Simulation summary

PBEsol gives WGe3O8 (Immm) a transverse elastic wave velocity in the polycrystal of 4.158 km s⁻¹ and a Debye temperature from elastic wave velocities of 634.4 K.
HSE06 gives EuLa2Ga3 intermetallic (P4/mmm) a transverse elastic wave velocity in the polycrystal of 2.138 km s⁻¹ and a Debye temperature from elastic wave velocities of 234.5 K.
PBEsol gives Cs2K2Cd4AsP3 (Cm) a transverse elastic wave velocity in the polycrystal of 2.116 km s⁻¹ and a Debye temperature from elastic wave velocities of 225.1 K.
HSE06 gives Ti4NbCo intermetallic (P4/mmm) a transverse elastic wave velocity in the polycrystal of 3.134 km s⁻¹ and a Debye temperature from elastic wave velocities of 412.5 K.
PET-OMat-S (machine-learned potential) predicts that LiAgHgSiSe3Te (P1) has a transverse elastic wave velocity in the polycrystal of 1.627 km s⁻¹ and a Debye temperature from elastic wave velocities of 180.5 K.
SevenNet-l3i5 (machine-learned potential) predicts that Sr4PbTe3Se2 (Cm) has a transverse elastic wave velocity in the polycrystal of 1.769 km s⁻¹ and a Debye temperature from elastic wave velocities of 179.2 K.
PBEsol predicts that Ir2Pt (Immm) has a transverse elastic wave velocity in the polycrystal of 2.830 km s⁻¹ and a Debye temperature from elastic wave velocities of 386.2 K.
PBEsol predicts that Cd4STe3 (Pmm2) has a transverse elastic wave velocity in the polycrystal of 1.609 km s⁻¹ and a Debye temperature from elastic wave velocities of 170.5 K.
PET-OMat-S (machine-learned potential) predicts that Sc3TiGa2Co6 intermetallic (Immm) has a transverse elastic wave velocity in the polycrystal of 3.037 km s⁻¹ and a Debye temperature from elastic wave velocities of 423.3 K.
PBEsol gives CrRh4 intermetallic (I4/m) a transverse elastic wave velocity in the polycrystal of 3.700 km s⁻¹ and a Debye temperature from elastic wave velocities of 517.5 K.
PBEsol gives AuInSn2 (P4mm) (remark: doubtful) a transverse elastic wave velocity in the polycrystal of 0.693 km s⁻¹ and a Debye temperature from elastic wave velocities of 82.41 K.
r2SCAN predicts that CaPbF4 (P4/mmm) has a transverse elastic wave velocity in the polycrystal of 2.375 km s⁻¹ and a Debye temperature from elastic wave velocities of 318.8 K.
PBEsol gives Cd4S3Te (Cm) a transverse elastic wave velocity in the polycrystal of 1.733 km s⁻¹ and a Debye temperature from elastic wave velocities of 194.2 K.
HISS predicts that Cu2CdSiSe2Te2 (C2) has a transverse elastic wave velocity in the polycrystal of 2.159 km s⁻¹ and a Debye temperature from elastic wave velocities of 245.3 K.
HSE06 predicts that BeCdHgZnS4 (Pm) has a transverse elastic wave velocity in the polycrystal of 2.368 km s⁻¹ and a Debye temperature from elastic wave velocities of 286.3 K.
PBEsol gives the iron aluminum silicide Fe5Al4Si (P4/mmm) a transverse elastic wave velocity in the polycrystal of 4.408 km s⁻¹ and a Debye temperature from elastic wave velocities of 651.1 K.
MACE-MPA-0+D3(BJ) (machine-learned potential) predicts that Cd2SiGeN4 (I-4) has a transverse elastic wave velocity in the polycrystal of 3.180 km s⁻¹ and a Debye temperature from elastic wave velocities of 457.1 K.
PET-MAD-S 1.6+D3(BJ) (machine-learned potential) predicts that Cu4Zn2Sn2SeS7 (Pm) has a transverse elastic wave velocity in the polycrystal of 2.407 km s⁻¹ and a Debye temperature from elastic wave velocities of 296.6 K.
PBEsol predicts that Cs2SCl4IBr (I4mm) has a transverse elastic wave velocity in the polycrystal of 1.280 km s⁻¹ and a Debye temperature from elastic wave velocities of 134.5 K.
SevenNet-l3i5 (machine-learned potential) predicts that Al5Bi2AsSe3 (Pmm2) has a transverse elastic wave velocity in the polycrystal of 1.610 km s⁻¹ and a Debye temperature from elastic wave velocities of 173.0 K.
PET-OMat-S (machine-learned potential) predicts that the tantalum niobium cobalt boride TaNbCo4B4 (Cmmm) has a transverse elastic wave velocity in the polycrystal of 4.070 km s⁻¹ and a Debye temperature from elastic wave velocities of 631.9 K.
PBEsol predicts that YCr2Ga2C (P4/mmm) has a transverse elastic wave velocity in the polycrystal of 3.930 km s⁻¹ and a Debye temperature from elastic wave velocities of 537.3 K.
PET-OMAD-S (machine-learned potential) gives Cs3K3Br2ClI3 (Cm) a transverse elastic wave velocity in the polycrystal of 1.263 km s⁻¹ and a Debye temperature from elastic wave velocities of 119.4 K.
r2SCAN gives SrGdZn2Ga2 intermetallic (P-3m1) a transverse elastic wave velocity in the polycrystal of 2.518 km s⁻¹ and a Debye temperature from elastic wave velocities of 293.1 K.